Zn5S3Se2 (R3m), P substituting for S (site 2 of 3), 11.1% P; LDA (remark: doubtful); total spin magnetic moment of the cell: 0.000 μ_B; highest spin magnetic moment among all atomic sites: 0.000 μ_B
rhombohedral TiSi5C6 (R3), neutral silicon vacancy defect (site 1 of 3), calculated in a cell of 48 atoms; LDA; total spin magnetic moment of the cell: 2 μ_B; highest spin magnetic moment among all atomic sites: 0.606 μ_B
tetragonal tin(IV) sulfide (I-42d), bismuth substituting for tin, 1 out of 10; r²SCAN; total spin magnetic moment of the cell: 0.999 μ_B; highest spin magnetic moment among all atomic sites: 0.148 μ_B
Cu3VS2Te2 (Cmm2), neutral V-on-Te antisite, 32-atom cell; PBEsol; total spin magnetic moment of the cell: 4.998 μ_B; highest spin magnetic moment among all atomic sites: 2.924 μ_B
tetragonal Ag2ClBr (I-42d), sulfur substituting for chlorine, 1 out of 8; r²SCAN (remark: doubtful); total spin magnetic moment of the cell: 1.002 μ_B; highest spin magnetic moment among all atomic sites: 0.250 μ_B
cubic STO (Pm-3m), erbium substituting for strontium, 1 out of 8; r²SCAN (remark: doubtful); total spin magnetic moment of the cell: 2.716 μ_B; highest spin magnetic moment among all atomic sites: 2.670 μ_B
orthorhombic iodine oxide trifluoride (P212121), tin substituting for iodine, x_Sn = 25%; r2SCAN+D3(BJ); total spin magnetic moment of the cell: 1 μ_B; highest spin magnetic moment among all atomic sites: 0.209 μ_B
scheelite-type LuVO4 (I41/a), La substituting for V, 25% La; PBEsol+SOC; total spin magnetic moment of the cell: 1.994 μ_B; highest spin magnetic moment among all atomic sites: 0.497 μ_B; maximum absolute local orbital moment: 0.010 μ_B
InGaSSe, silicon substituting for gallium in a sheet, 1 out of 9; SOGGA (remark: doubtful); total spin magnetic moment of the cell: 0.500 μ_B; highest spin magnetic moment among all atomic sites: 0.025 μ_B
Cs4HBr3 (Cmmm), Te substituting for Br (site 1 of 2), 16.7% Te; PBEsol; total spin magnetic moment of the cell: 1 μ_B; highest spin magnetic moment among all atomic sites: 0.549 μ_B
tetragonal Y2In3Al3N8 (P-4), neutral yttrium vacancy defect (site 2 of 2), calculated in a cell of 32 atoms; PBEsol; total spin magnetic moment of the cell: 3 μ_B; highest spin magnetic moment among all atomic sites: 0.510 μ_B
rhombohedral strontium hafnate (R-3), neutral lithium in an interstitial position, calculated in a cell of 30 atoms; r²SCAN; total spin magnetic moment of the cell: 0.999 μ_B; highest spin magnetic moment among all atomic sites: 0.040 μ_B
α-vanadium(V) oxide (Pmmn), rhodium substituting for vanadium, 1 out of 8; PBEsol; total spin magnetic moment of the cell: 2 μ_B; highest spin magnetic moment among all atomic sites: 0.810 μ_B
TlCrOsO6 (P312), neutral Tl interstitial, 27-atom cell; optPBE-vdW (remark: doubtful: the moment doesn't fit the electron count, so bands are partly filled on this k-mesh); total spin magnetic moment of the cell: 9.851 μ_B; highest spin magnetic moment among all atomic sites: 2.140 μ_B
FeSi-type RuSi (P213), Ir substituting for Ru, 25% Ir; mTASK (remark: doubtful: the moment doesn't fit the electron count, so bands are partly filled on this k-mesh); total spin magnetic moment of the cell: 0.549 μ_B; highest spin magnetic moment among all atomic sites: 0.167 μ_B
trigonal In5AlP5Sb (P3m1), neutral aluminum vacancy defect, calculated in a cell of 48 atoms; r2SCAN+D3(BJ)-ATM (remark: doubtful: the moment doesn't fit the electron count, so bands are partly filled on this k-mesh); total spin magnetic moment of the cell: 1.444 μ_B; highest spin magnetic moment among all atomic sites: 0.366 μ_B
orthorhombic calcium zirconium oxide (Pnma), gold substituting for zirconium, 1 out of 8; LDA (remark: doubtful); total spin magnetic moment of the cell: 0.332 μ_B; highest spin magnetic moment among all atomic sites: 0.120 μ_B
FrHClBr (Pm), neutral Fr vacancy, 32-atom cell; r²SCAN; total spin magnetic moment of the cell: 1 μ_B; highest spin magnetic moment among all atomic sites: 0.099 μ_B
tetragonal SrLaNiO4 (I4mm), cobalt substituting for nickel, 1 out of 5; HISS; total spin magnetic moment of the cell: 4 μ_B; highest spin magnetic moment among all atomic sites: 1.237 μ_B
tetradymite-type Bi2Te2Se, rhenium substituting for bismuth, 1 out of 14; mBEEF; total spin magnetic moment of the cell: 2.001 μ_B; highest spin magnetic moment among all atomic sites: 1.569 μ_B
monoclinic In7P4As2Sb (Cm), neutral antisite indium on the phosphorus sublattice (site 4 of 4), calculated in a cell of 42 atoms; LDA (remark: doubtful); total spin magnetic moment of the cell: 0.000 μ_B
RbScCr2O8 (C2/m), neutral Li interstitial, 36-atom cell; r2SCAN+rVV10; total spin magnetic moment of the cell: 1 μ_B; highest spin magnetic moment among all atomic sites: 0.765 μ_B
monoclinic V2IrCoSi2 (Pm), neutral vanadium vacancy defect (site 4 of 8), calculated in a cell of 48 atoms; r²SCAN; total spin magnetic moment of the cell: 1 μ_B; highest spin magnetic moment among all atomic sites: 0.646 μ_B
trigonal InGa5PSb5 (P3m1), neutral gallium vacancy defect (site 5 of 5), calculated in a cell of 36 atoms; PBEsol (remark: doubtful); total spin magnetic moment of the cell: 0.322 μ_B; highest spin magnetic moment among all atomic sites: 0.028 μ_B
monoclinic NbOBrI2 (C2), tin substituting for niobium, x_Sn = 16.7%; r2SCAN+D3(BJ) (remark: doubtful); total spin magnetic moment of the cell: 0.247 μ_B; highest spin magnetic moment among all atomic sites: 0.035 μ_B
monoclinic FrCuCl3 (C2/c), neutral copper vacancy defect, calculated in a cell of 30 atoms; PBEsol+SOC (remark: doubtful: the moment doesn't fit the electron count, so bands are partly filled on this k-mesh); total spin magnetic moment of the cell: 3.199 μ_B; highest spin magnetic moment among all atomic sites: 0.463 μ_B; maximum absolute local orbital moment: 0.044 μ_B
hexagonal TaNb2MoS8 (P-6m2), scandium substituting for tantalum, 1 out of 4; HSE06+D3(BJ) (remark: doubtful); total spin magnetic moment of the cell: 7.692 μ_B
hexagonal KCuS (P63/mmc), barium substituting for potassium, 1 out of 8; r2SCAN+D3(BJ) (remark: doubtful: the moment doesn't fit the electron count, so bands are partly filled on this k-mesh); total spin magnetic moment of the cell: 0.557 μ_B; highest spin magnetic moment among all atomic sites: 0.096 μ_B
monoclinic Rb2CaThSe4 (P2/m), neutral native thorium interstitial, calculated in a cell of 32 atoms; TASK; total spin magnetic moment of the cell: 2 μ_B; highest spin magnetic moment among all atomic sites: 0.356 μ_B
monoclinic Cd4HgS3Se2 (Cm), copper substituting for cadmium (next to 4 Se), 1 out of 12; PBEsol+D3(BJ) (remark: doubtful); total spin magnetic moment of the cell: 0.423 μ_B; highest spin magnetic moment among all atomic sites: 0.117 μ_B
hexagonal Ga4SeS3 (P-6m2), germanium substituting for gallium (site 4 of 4), 1 out of 24; HSE06+D3(BJ) (remark: doubtful); total spin magnetic moment of the cell: 1 μ_B
monoclinic TiC2O6 (P21/c), boron substituting for carbon, x_B = 25%; r²SCAN (remark: doubtful: it relaxed to a cell whose proportions differ from the given one's by over 8%); total spin magnetic moment of the cell: 1 μ_B; highest spin magnetic moment among all atomic sites: 0.272 μ_B